Calculated properties

single N atom inserted into amorphous Ru50Ta50, in one cell, at the most stable site, with nearby atoms Ta 2.03, Ta 2.07, Ta 2.15, Ta 2.22, Ta 2.22 Å away, without zero-point energy by PBEsol on rescaled r2SCAN geometries (remark: not checked against measurements; a learned potential made the glass) -> solution energy E_s per dissolved atom at the energetically preferred site, from N2 gas -2.07 eV
single Cl atom inserted into amorphous Ti37Al27C36, mean over cells, without zero-point energy by PBEsol on rescaled r2SCAN geometries (remark: not checked against measurements; a site's energy may be too low, if the glass itself settled; a most stable site has a host atom moved to another place, and a lower one may have been missed; a learned potential made the glass) -> solution energy E_s per dissolved atom at the energetically preferred site, from Cl2 gas -0.79 eV
an extra Cl atom in amorphous Ti35Si22N43, in one cell, at the most stable site, with nearby atoms Ti 2.47, Ti 2.51, N 2.54, Ti 2.57, Ti 2.65, N 2.78, Ti 3.04 Å away, without zero-point energy by PBEsol on rescaled r2SCAN geometries (remark: not checked against measurements; the glass itself settled at a site, which makes this unsure; a most stable site has a host atom moved to another place, and a lower one may have been missed; a learned potential made the glass) -> solution energy E_s per dissolved atom at the energetically preferred site, from Cl2 gas -1.18 eV
single H atom inserted into amorphous Pd78Cu6Si16, mean over cells, without zero-point energy by PBEsol on rescaled r2SCAN geometries (remark: the same calculation in r2SCAN missed its lab check on diffusion barriers; a lowest site has an imaginary mode, so a lower one may exist; a learned potential made the glass) -> solution energy E_s per dissolved atom at the energetically preferred site, from H2 gas -0.40 eV
single H atom inserted into amorphous Ta36Si14N50, mean over cells, without zero-point energy by PBEsol on rescaled r2SCAN geometries (remark: not checked against measurements; a cell of the glass isn't fully settled; a learned potential made the glass) -> solution energy E_s per dissolved atom at the energetically preferred site, from H2 gas -0.53 eV
single N atom inserted into amorphous WSi2, in one cell, at the most stable site, with nearby atoms Si 1.78, Si 1.80, Si 1.81, W 2.24 Å away, without zero-point energy by DFT (r2SCAN) (remark: not checked against measurements; a learned potential made the glass) -> solution energy E_s per dissolved atom at the energetically preferred site, from N2 gas -0.63 eV
single O atom inserted into amorphous TiSi, in one cell, at the most stable site, with nearby atoms Ti 1.94, Ti 1.98, Ti 1.99, Ti 2.02 Å away, without zero-point energy by PBEsol on rescaled r2SCAN geometries (remark: not checked against measurements; a learned potential made the glass) -> energy change per atom on dissolving from triplet O2 gas into the most stable site -3.92 eV
single O atom inserted into amorphous Ta4N5, mean over cells, without zero-point energy by DFT (r2SCAN) (remark: not checked against measurements; a most stable site has a host atom moved to another place, and a lower one may have been missed; a learned potential made the glass) -> energy change per atom on dissolving from triplet O2 gas into the most stable site -4.41 eV
single F atom inserted into amorphous TiSi, mean over cells, without zero-point energy by RPBE on rescaled r2SCAN geometries (remark: not checked against measurements; a site's energy may be too low, if the glass itself settled; a most stable site has a host atom moved to another place, and a lower one may have been missed; a learned potential made the glass) -> solution energy E_s per dissolved atom at the energetically preferred site, from F2 gas -2.62 eV
single O atom inserted into amorphous W4N, mean over cells, without zero-point energy by RPBE on rescaled r2SCAN geometries (remark: not checked against measurements; the glass itself settled at a site, which makes this unsure; a most stable site has a host atom moved to another place, and a lower one may have been missed; a learned potential made the glass) -> energy change per atom on dissolving from triplet O2 gas into the most stable site -2.21 eV
single F atom inserted into amorphous TaN, in one cell, at the most stable site, with nearby atoms Ta 2.16, Ta 2.16, N 2.50 Å away, without zero-point energy by RPBE on rescaled r2SCAN geometries (remark: not checked against measurements; a learned potential made the glass) -> solution energy E_s per dissolved atom at the energetically preferred site, from F2 gas -3.62 eV
single H atom inserted into amorphous W2N, mean over cells, without zero-point energy by RPBE on rescaled r2SCAN geometries (remark: not checked against measurements; the glass itself settled at a site, which makes this unsure; a learned potential made the glass) -> solution energy E_s per dissolved atom at the energetically preferred site, from H2 gas -0.16 eV